First-principles data

Sc4O4Se3 (Amm2) by r²SCAN shifted to the HSE06 gap -> n(589 nm) 4.35
NiRhCu intermetallic (P3m1) by r²SCAN + SOC -> MCA constant 0.66 MJ/m³